First-principles data

The reaction [C4H10O3P]H* + Hf(NMe2)4 → [C4H10O3P]Hf(NMe2)3* + HNMe2 (Hf(NMe2)4 = tetrakis(dimethylamido)hafnium) at a full inhibitor layer of butylphosphonic acid (bound by BuPO3H2 + OH* → PC4H10O3* + H2O; 3.4 per nm²), less one molecule per cell, on amorphous TiO2 with 4.1 OH/nm² (1.46 nm² surface unit cell, gas-phase pressure of 10 Pa) was studied in transition-state theory on rev-vdW-DF2//r²SCAN+rVV10 (remark: not checked against measurements; an upper limit; one patch of a glass that a learned potential made; the reference layer relaxed to a lower form; with estimated vibrations), where its log10 of the site-normalized net reaction rate in s⁻¹ at 150 °C, with competing channels neglected equals 4.1, its log10 of the site-normalized net reaction rate in s⁻¹ at 250 °C, with competing channels neglected equals 4.1 and its log10 of the site-normalized net reaction rate in s⁻¹ at 350 °C, with competing channels neglected equals 4.0.

Tetrakis(dimethylamido)hafnium adsorbed on a full inhibitor layer of hexafluoroacetylacetone (enol) (bound by Hhfac → C5HO2F6* + ½ H2; 2.7 per nm²), less one molecule per cell, on clean copper (111) surface (A = 1.48 nm² per cell) was studied in transition-state theory on optB88-vdW//r²SCAN+rVV10 (remark: not checked against measurements; the inhibitors move aside, over an unknown barrier; with estimated vibrations), where its activation energy for molecular desorption from the Arrhenius equation at 250 °C equals 1.20 eV, its log10 of the molecular desorption rate constant in s⁻¹ at 150 °C equals 4.8, its log10 of the molecular desorption rate constant in s⁻¹ at 250 °C equals 7.5 and its log10 of the molecular desorption rate constant in s⁻¹ at 350 °C equals 9.4.

Within HISS, F on O's site in amorphous Ga-Zn oxide (Ga:Zn = 1:5) (at an O site originally bonded to Zn at 1.88 Å, Zn at 1.90 Å, Ga at 1.98 Å, Fermi level at the conduction band minimum, against ½F2 and ½O2) (remark: a learned potential made the glass; not checked against measurements; one site in one model) is found to have an energy of formation for charge state +1 of -1.02 eV and an energy of formation for charge state -1 of 0.43 eV.

interstitial O2 in a-InGaZnO4 (cooling rate 3 K/ps) (charge 0, as a triplet O2 molecule, with O bonded to In at 2.58 Å, and O bonded to no metal) was studied in r²SCAN (remark: a learned potential made the glass), where its O–O bond length equals 1.214 Å, its wavenumber of the highest harmonic normal mode of the defect in a frozen host equals 1480 cm^-1 and its avg. Bader charge per atom of that O equals -0.10 e.

N on O's site in MgO (Fm-3m) (charge +1, spin 1, about D3d symmetry, nucleus: O with 6 Mg at 2.09 to 2.11 Å, 5.94 Å from the atom with the most spin, mean of 6 alike) was studied in HSE06, where its a_iso(¹⁷O) equals -0.17 MHz, its anisotropic ¹⁷O hyperfine coupling constant b (A∥ = a + 2b) equals -0.29 MHz, its CQ(¹⁷O) equals -0.15 MHz, its electric field gradient asymmetry parameter equals 0.21, its site spin magnetisation (Voronoi-cell integration) equals 0.003 electrons and its p-orbital spin population in the atom's PAW sphere equals 0.003 electrons.

Within LDA, layered hexagonal (held flat) GaN with Lu on 25% of the cation sites (stress-free, one quasi-random Ga36Lu12N48 cell) (remark: the same calculation in HSE06 missed its lab check) is found to have a computed bandgap (counting any defect levels) of 1.3 eV.

Within RPBE on r²SCAN geometries, Ni in solid solution in Ti5Si3 (P6_3/mcm, #193) (chemical potentials bounded by the elemental phases or spontaneous vacancy formation, competing compounds not considered) (remark: the same calculation in r2SCAN missed its lab check; a lower electronic state may exist; this route is in doubt) is found to have a Q (V_Ti mechanism, equilibrium, Ti-rich, from the most stable site) of 6.26 eV and an activation energy for Ti-vacancy-mediated diffusion at equilibrium under Si-rich conditions, referenced to the most stable site of 3.75 eV.

H interstitial near the interface of coherent Si0.5Ge0.5 on Si(001) (depth 7.4 Å in Si0.5Ge0.5 from interface 1, 1 Ge + 1 Si neighbours for q = +1, 1 Si for q = -1) was studied in r²SCAN (remark: one site in one model; the same calculation in HSE06 missed its lab check), where its defect transition level (+1/-1) above EV of Si0.5Ge0.5 equals 0.03 eV.

Within LDA, antiparallel BL HfSe2 in the AbC AcB → AbC BaC sliding transition (at 4 GPa vertical pressure, sites listed from the bottom up, capitals for anions) (remark: not checked against measurements) is found to have a cell parameter a (kept at the isolated-layer value) of 3.674 Å, a change in the electrostatic potential discontinuity, top-side minus bottom-side vacuum of -269.5 mV, a switchable P_2D (half the absolute change in vertical dipole per area) of 1.193 pC/m, a sliding energy barrier of 35.18 meV per unit cell, an areal sliding energy barrier of 3.009 meV Å⁻² and a theoretical shear strength for interlayer slip of 712 MPa.

the (-113) twin boundary in monoclinic HfO2 was studied in r²SCAN (remark: may depend on the cell's size), where its r_min(Hf–Hf) equals 3.24 Å, its shortest Hf–O separation equals 2.00 Å and its r_min(O–O) equals 2.43 Å.

Within detailed balance with unit sticking on RPBE//rev-vdW-DF2, the C(CHCH3)CHCHCHCH ring adsorbed on Ir(111) (remark: the same calculation in rev-vdW-DF2 missed its lab check on binding energies) is found to have a log10 k_des (s⁻¹) at 200 °C of 2.4, a log10 k_des (s⁻¹) at 300 °C of 5.4 and a log10 k_des (s⁻¹) at 400 °C of 7.5.

Within rev-vdW-DF2//r²SCAN+rVV10, MoCl5 adsorbed on a full inhibitor layer of butanoic acid (bound by nPrCOOH → C4H7O* + O* + ½ H2; 4.0 per nm²), less one molecule per cell, on bare W(110) (1.48 nm² cell) (remark: not checked against measurements) is found to have a non-dissociative adsorption energy (negative if bound) of -2.73 eV.

Within r²SCAN with HSE06 band edges, Pb on Zr's site in monoclinic ZrO2 (P21/c) (in the growth that favours it most, with chemical potentials relative to the elements of -1.39 eV for Pb and -9.04 eV for Zr) (remark: not checked against measurements) is found to have a formation energy (charge 0, Fermi level at VBM) of 1.14 eV, a formation energy (charge -1, Fermi level at VBM) of 4.29 eV, a formation energy (charge -2, Fermi level at VBM) of 7.20 eV and an energy of defect formation with the Fermi level at the gap centre of 1.14 eV.

CH3CH* dissociation into CH3* and CH* on the N/Ti-terminated TiN(100) surface was studied in r²SCAN+rVV10//rev-vdW-DF2 (remark: the same calculation in rev-vdW-DF2 missed its lab check), where its transition-state energy relative to the adsorbed reactant equals 1.37 eV.

gaseous ZrCl(OEt) (name: chloro(ethoxo)zirconium) was studied in B2GP-PLYP-D3(BJ)//ωB97X-D3(BJ) (remark: not checked against measurements; a ground state's spin is unsure; not a one-electron transition, so may not be a spectrum's first strong band), where its vertical IE equals 6.68 eV.

Within RPBE//rev-vdW-DF2, the reaction Rh(acac)(CO)* → Rh(CO)* + acac* on Al/Rh-terminated RhAl(110) (acac: acetylacetonate) is found to have a transition-state energy relative to the adsorbed reactant of 0.43 eV.